Computed values

monoclinic CsBi2ClF6 (space group C2/m)
functional: r2SCAN+rVV10
lowest zone-center optical phonon frequency: 27 1/cm
top of the phonon spectrum at Γ with the LO–TO correction applied: 493 1/cm
average frequency of the IR-active modes: 40 1/cm

RbKSn2O3 (space group R-3m), temperature: 300, carriers: holes, doping: 19
functional: r²SCAN
high-frequency dielectric constant used as input to AMSET: 4.6
effective polar optical phonon energy: 17 meV
longitudinal modulus used as AMSET input: 62 GPa

monoclinic AgIBr (space group Cm), wavelength: 700, thickness: 10
functional: r²SCAN
lowest principal plasma energy: 0.56 eV
width of the transparency window above the lowest plasmon: 1.13 eV
reflectivity at 700 nm: 41 %
plasmonic quality factor −ε1/ε2 at 700 nm: 0.34
L*: 71
CIE a*: -3

BiSbSe2I2 (space group P21/m)
functional: HSE06
theoretical VBM–CBM gap: 1.93 eV

Zr2InN MAX phase
functional: r²SCAN
r2SCAN electron-phonon resistivity at 300 K in the lowest-resistivity direction: 30.50 μΩ·cm

Sr2Ca (space group Pnma), element: Sr
functional: a learned potential, harmonic, on a structure that the potential relaxed and DFT didn't
lowest Γ-point optical phonon frequency from a machine-learned potential (negative if imaginary): 32 1/cm
highest Γ-point phonon frequency without LO-TO splitting (machine-learning potential): 131 1/cm
lowest phonon frequency at cell-doubling wavevectors from a machine-learning potential (negative if imaginary): 17 1/cm
most negative phonon frequency (MLIP, 0 if no imaginary modes): 0 1/cm
phonon ω_max (MLIP): 131 1/cm
average phonon frequency from a machine-learning interatomic potential: 84 1/cm

monoclinic ZnNBr2 (space group P2/m)
functional: r2SCAN+D4
total magnetic moment per atom: 0.00 μ_B/atom

tetragonal NaAlSi3O8 (space group P-4)
functional: HSE06
theoretical Eg (direct): 7.01 eV

triclinic Na3Ge2Cl7 (space group P1)
functional: r2SCAN+rVV10
remark: without LO-TO splitting
highest phonon wavenumber at q = 0 (without LO–TO splitting): 269 1/cm

epsilon-MoO3
functional: r2SCAN+D4
ΔEf: -2.07 eV/atom
expt.: MoO3 (Pnma): formation enthalpy = -746.1 kJ/mol (298 K)

monoclinic SrSc2Te4 (space group P2/m)
functional: r2SCAN with spin-orbit coupling
valence-band-edge spin splitting calculated with r²SCAN: 0.000 meV
r2SCAN-calculated Rashba SOC parameter α of the VB edge: 0.00 eV Å
r²SCAN spin-splitting energy ΔE at the CBM: 0.000 meV
CBM Rashba splitting parameter calculated with r²SCAN: 0.00 eV Å
valence-band-edge valley splitting calculated with r²SCAN: 0.000 meV

Pb2HfSnO6 (space group R3)
functional: r²SCAN
crystal density: 9.65 g/cm3
E_compound − E_competing phases: 34 meV atom⁻¹

tetragonal YInSe (space group P4/nmm)
functional: r2SCAN+rVV10
crystal density: 6.20 g/cm3
E_coh: 4.54 eV/atom
N(EF): 0.612 per eV per atom

TaNbS (space group P4/nmm)
functional: r²SCAN
spectral width of the hyperbolic region: 0.00 eV
chroma √(a*² + b*²): 8
L*: 77
CIE a*: 0.00
b*: 8
lowest principal plasma energy: 2.19 eV

orthorhombic Tm3ScTe6 (space group Fdd2)
functional: r²SCAN
volume: 32.8 Å³ per atom

tetragonal HfSiSe (space group P4/nmm), wavelength: 633, thickness: 10
functional: PBEsol
lowest principal plasma energy: 1.83 eV
reflectivity at 633 nm: 43 %
plasmonic quality factor −ε1/ε2 at 633 nm: 0.00
L*: 72
CIE a*: 0.00
b*: 0.00

BaHI (space group P4/nmm)
functional: r²SCAN
ε_elec from r2SCAN: 4.23

orthorhombic BaTaNbO6 (space group Pmc21)
functional: PBEsol
ΔEf: -3.00 eV/atom

RbSn2(PO4)3 (space group R-3c)
functional: r²SCAN
shear modulus of elasticity: 54.3 GPa
Young's modulus: 143 GPa

tetragonal LaIr2Si2N (space group I4/mmm)
functional: r²SCAN
crystal density: 10.27 g/cm3
E_compound − E_competing phases: -66 meV atom⁻¹
N(EF): 0.29 per eV per atom

monoclinic AsPS3 (space group C2)
functional: HSE06
theoretical VBM–CBM gap: 2.61 eV

hexagonal KBa2Cu3P3 (space group P-6m2)
functional: r2SCAN+rVV10
ΔEf: -0.71 eV/atom

trigonal Ca2HgF6 (space group P-3m1)
functional: r²SCAN
electronic dielectric constant: 2.54

tetragonal Pd2AuIn (space group I4/mmm)
functional: phonons alone in r2SCAN, at 300 K
electronic mean free path ℓ at T = 300 K calculated with r²SCAN: 29.4 nm